Within r2SCAN with a full core hole, an O atom (neighbours Ga at 1.96 Å (which has 4 O), Zn at 2.00 Å (4 O), Ga at 2.01 Å (5 O), In at 2.40 Å (6 O)) in a-InGaZnO (In:Ga:Zn = 4:2:3) (quenched structure 5, no defects, broadening of 1 eV, energy axis shifted so the ZnO peak matches experiment) (remark: such values missed their lab check; a learned potential made the glass) is found to have an O K-edge absorption onset at a cross section of 0.25 Mb of 532.40 eV, a centroid energy of the O K-edge absorption spectrum between 528 and 548 eV of 538.38 eV, an O K-edge XAS peak position (1st of 2 peaks) of 534.5 eV and an O K-edge NEXAFS peak energy (2nd peak out of 2) of 538.6 eV. Within HSE06 hybrid DFT, a Si dangling bond (backed by two Si and one Ge) near the interface of HfO2/SiO2 on Si0.75Ge0.25(001) strained to Si (0.4 Å into the Si0.75Ge0.25 from interface 1, the upper (001) face of Si0.75Ge0.25 against SiO2, total charge 0, reaction: Si-H + H2O → Si-OH + H2) (remark: one path at one site in one model; not checked against measurements) is found to have an E(TS) w.r.t. isolated passivated site (q = 0) + gas-phase H₂O of 1.54 eV. P42/nmc tetragonal HfO₂, Y on 6.25% of cation sites, compensating O vacancies on 1.56% of O sites (lattice-matched to the polar phase's (001) plane under 0% biaxial strain, own minimum-energy orientation, cation disorder from a single Hf₃₀Y₂O₆₃ SQS) was studied in r2SCAN meta-GGA (remark: not checked against measurements; the tetragonal cell is distorted, and is tetragonal only on average), where its pseudocubic lattice parameter bpc, with apc ≤ bpc ≤ cpc equals 5.101 angstrom. The reaction O-Zr(NMe2)3* + H2O → O-Zr(NMe2)2(OH)* + HNMe2 (co-reactant's ligand exchange; following O-H* + Zr(NMe2)4 → O-Zr(NMe2)3* + HNMe2; the grafted Zr is bonded to two O and one OH of the surface) on hydroxylated monoclinic HfO2(001), with 7.6 bridging OH per nm² (1.06 nm² cell) was studied in r2SCAN+rVV10 (remark: so low a frequency is only rough), where its lower bound on the imaginary frequency of the transition state equals 128 cm^-1. An O atom (bonded to 1 Ga and 3 Zn; 1.93 Å from the defect) at an O vacancy (charge +2; the missing O was bonded to 1 Ga and 2 Zn; nearest metals Zn at 1.9 Å, Ga at 2.4 Å, Zn at 2.4 Å, Ga at 2.7 Å and Zn at 2.8 Å) in amorphous Ga-Zn oxide (Ga:Zn = 1:1) was studied in r2SCAN meta-GGA (remark: not checked against measurements; a learned potential made the glass; without the cell's charged background, about 0.2 eV higher per unit of positive charge; with the core hole its sign may differ), where its O 1s XPS binding energy shift (initial-state approximation) referenced to the mean of all O sites in the defect-free film equals 0.05 eV and its initial-state O 1s core-level shift (CLS) from the same atom's binding energy in the pristine structure equals 0.64 eV. Within rev-vdW-DF2, Ir(hfac)(CO)2 adsorbed on Ir(111) precovered with 1.2 hfac per nm² (1.61 nm² cell, hfac: hexafluoroacetylacetonate) is found to have a longest C-F bond length in the adsorbate of 1.35 angstrom. Within r2SCAN meta-GGA, vacancy-mediated migration of bismuth in Ta₂N [P-31m, no. 162] (substituting for Ta, as a complex with a vacant Ta site) (remark: this method missed its lab check) is found to have an activation energy for diffusion with a frozen-in vacancy concentration of 2.78 eV. a free-standing (111) film of 5 cation layers cut from cubic (fluorite, Fm-3m) CeO2 (at +2% biaxial strain, bare) was studied in one-shot HSE06 on r2SCAN+rVV10 orbitals and geometries (remark: not checked against measurements), where its surface energy σ (mean of both faces, relative to the equally strained crystal) equals 0.94 J/m², its energy relative to the bulk cubic (fluorite, Fm-3m) phase without strain equals 345.5 meV per cation and its energy of the equally strained crystal that it was cut from relative to the bulk cubic (fluorite, Fm-3m) phase without strain equals 34.6 meV per cation. Within r2SCAN meta-GGA, MgZnO2 (Pmc21) with Si on 3.12% of the Mg sites (6.6×10²⁰ cm⁻³) (ordered alloy, periodic array of neutral dopants, at the undoped r2SCAN lattice, no spin-orbit coupling) (remark: not checked against measurements; the Fermi level is uncertain) is found to have an EF − E_CBM of 1.099 eV. Within HSE06 on r2SCAN geometries, an O atom (bonded to 1 In and 2 Ga; 3.09 Å from the defect) at an O vacancy holding one H (charge -1; as H on metal; the missing O was bonded to 4 In; nearest metals In at 1.7 Å, In at 2.3 Å, In at 2.4 Å, In at 2.7 Å and In at 3.2 Å) in amorphous In-Ga-O with In:Ga = 3:1 (remark: such values missed their lab check; a learned potential made the glass; it may ionize in a larger cell; metals trap two of the electrons, and in HSE06 such forms are almost never as stable as charge +1) is found to have a ¹⁷O NMR quadrupolar coupling parameter C_Q of 5.21 MHz. Within DD-PBE0 on HSE06 geometries, a defect pair of a substitutional lanthanum impurity at the hafnium site and an interstitial hydrogen atom in hafnon (HfSiO₄) (defect charge +1, electron spin 1/2, point symmetry ~C1) (remark: the defect's images may have set the spin's place) is found to have a total spin-up minus spin-down population of the H atoms of 0.00 electrons, a total spin-up minus spin-down population of the Hf atoms of -0.02 electrons, a total spin-up minus spin-down population of the La atoms of 0.00 electrons, a total spin-up minus spin-down population of the O atoms of 1.03 electrons and a total spin-up minus spin-down population of the Si atoms of -0.01 electrons. InAlP₂:Si (P-4m2, [Si] = 6.8×10²⁰ cm⁻³, 6.25% of Al sites) (ordered alloy, periodic dopants in charge state q = 0, undoped lattice parameters from r2SCAN, w/o SOC) was studied in r2SCAN meta-GGA (remark: the same calculation in HSE06 missed its lab check), where its calculated doping-induced change in the separation of the host-like conduction and valence band edges equals -0.022 eV. Within PBEsol ΔSCF on r2SCAN+rVV10 geometries, a surface Co atom (bonded to 6 Si, and to O and W of the adsorbate; 0.5 Å below the adsorbate-free surface's top heavy atom) beside reacted WOCl4 (split into Cl2OW (on Co and Si), Cl (on Si) and Cl (on Co and Si)) on clean Si-Co-Si trilayer-terminated CoSi₂(111) (adsorbed at an areal density of 0.91/nm²) (remark: its lab check passed, but had no case like this; its calibration, in a metal, may not carry over; other products may be lower) is found to have an EB(Co 2p3/2) (EF = 0, calibrated to one experimental line) of 778.40 eV. Within HSE06 (relaxed in HSE06), interstitial H in amorphous In-Al-Zn oxide (In:Al:Zn = 3:1:2) (154-atom sample no. 6, Fermi level at the conduction band minimum, against ½H2) (remark: a learned potential made the glass; the activation energy is too high, to judge by measurements on In-Ga-Zn oxides) is found to have a formation energy of the most stable site plus percolation barrier for migration, charge +1 of 0.19 eV. aniline adsorbed on hydroxylated α-Al2O3(0001), with 5.1 terminal OH and 5.1 bridging OH per nm² (adsorbed without dissociation, 0.73/nm²) was studied in r2SCAN+rVV10 in VASP (remark: not checked against measurements; at best metastable, as a reacted form is lower in r2SCAN+rVV10; a bond of the surface opens), where its adsorbate binding energy Eb (more negative = stronger binding) equals -1.23 eV. the wet-etch reaction in which HF in water breaks the Si-Si bond of silicon modeled as a SiH₂(SiH₃)-SiH₃ cluster (4 extra explicit H2O, [etchant] = 1 M, direct route, no adduct) was studied in ωB97M-V/SMD//B3LYP-D4 (remark: this method missed its lab check), where its gas-phase electronic energy component of the Gibbs free energy of activation at 25 °C equals 109.5 kJ mol⁻¹, its ΔΔG‡_solv (continuum model, 25 °C) equals -48.2 kJ mol⁻¹, its ΔZPE‡ at 25 °C equals -3.1 kJ mol⁻¹, its thermal enthalpy term in the activation free energy at 25 °C equals 2.1 kJ mol⁻¹ and its entropic barrier −TΔS‡ at 25 °C equals 46.9 kJ mol⁻¹. Within r2SCAN meta-GGA, a Si dangling bond (backed by three Si, a centre of the Pb family) near the interface of Si(110) surface covered with SiO₂ (0.9 Å into the Si from interface 1, total charge 0, reaction: Si• + H2S → Si-SH + H) (remark: one path at one site in one model; the bonds that change differ from those named; the released atom ends up bonded, not free; the products have a lower arrangement; not checked against measurements) is found to have a final-state energy, EFS, with the bare neutral dangling bond and H₂S in the gas phase as the energy zero of 0.39 eV. gaseous IrH(PF3)4 (name: hydridotetrakis(trifluorophosphine)iridium) was studied in binary-encounter-Bethe (BEB) theory on G0W0 levels//ωB97X-D3(BJ) (remark: not checked against measurements), where its total electron-impact ionization cross section at 10 eV equals 0.152 Å², its total electron-impact ionization cross section at 12 eV equals 0.720 Å², its total electron-impact ionization cross section at 15 eV equals 2.10 Å², its total electron-impact ionization cross section at 20 eV equals 5.90 Å², its total electron-impact ionization cross section at 30 eV equals 14.9 Å² and its total electron-impact ionization cross section at 50 eV equals 24.2 Å². Within r2SCAN+rVV10 on rescaled r2SCAN geometries, an interstitial nitrogen atom in Os [P6₃/mmc, no. 194] (p(NH₃) = p(H₂) = 1 bar, assuming no compound formation) (remark: the same calculation in r2SCAN missed its lab check on heats of solution) is found to have a log10 of the nitrogen solubility (atoms per host atom) at 100 °C of -51.6, a log10 of the nitrogen solubility (atoms per host atom) at 400 °C of -28.1 and a log10 of the nitrogen solubility (atoms per host atom) at 800 °C of -17.0. Within PBEsol ΔSCF on r2SCAN geometries, Hf on Si's site next to interstitial Li in α-quartz SiO2 [P3221] (charge +1, atom: O with 1 Si at 1.63 Å, 1 Hf at 1.97 Å and 1 Li at 1.98 Å, 2.0 Å from the defect) (remark: such values missed their lab check) is found to have a binding-energy shift of the O 1s photoemission peak from its position in the defect-free material of 0.59 eV. A Si dangling bond (backed by three Si, a model of the Pb1 centre) with As in place of the Si near the interface of Si(001) surface covered with Si₄O₅N₂ (depth in Si = 1.1 Å, relative to interface 2) was studied in HISS (remark: one site in one model; one charge is only metastable; the same calculation in HSE06 missed its lab check), where its energy of the +2/+1 charge transition level above the valence-band maximum of silicon equals -0.27 eV, its energy of the +2/0 charge transition level above the valence-band maximum of silicon equals -0.46 eV and its energy of the +1/0 charge transition level above the valence-band maximum of silicon equals -0.65 eV. Within HSE06 on r2SCAN geometries, an In atom (bonded to 5 O at 2.08 to 2.20 Å) in amorphous In-Ga oxide (In:Ga = 1:1) (defect-free, quenched sample 6) (remark: such values missed their lab check, which had only other elements; a learned potential made the glass) is found to have a ¹¹⁵In C_Q of -134 MHz. Within r2SCAN meta-GGA, sigma-5 (210)[001] symmetric tilt grain boundary in fcc Cu with Re impurity (most favorable segregation site, 1 solute per 0.86 nm²) is found to have a shortest Re–Cu interatomic distance involving the solute of 2.61 angstrom, a Bader partial charge of the Re impurity atom of 0.06 e, a local magnetic moment of the Re solute from Hirshfeld analysis of 0.00 μ_B and a Voronoi cell volume of the Re solute of 13.5 Å^3. Within HSE06 on r2SCAN geometries, interstitial B at the threading edge (a-type) dislocation in SiC [P6₃mc, no. 186] (4H form, slip vector 1/3⟨11-20⟩ on (1-100), line sense along [0001], best core structure found by energy, defect repeat distance along the line 10.1 Å) (remark: the same calculation in r2SCAN missed its lab check in Si; may not be converged with the cell's size; a better reconstructed core would probably bind less) is found to have a binding energy to the dislocation (positive = attractive) for a mid-gap Fermi level, charge state 0 at the core and +1 in the bulk of 8.82 eV, a defect–dislocation binding energy for q = +1, positive for attraction of 8.67 eV and a defect–dislocation binding energy for q = -1, positive for attraction of 10.79 eV.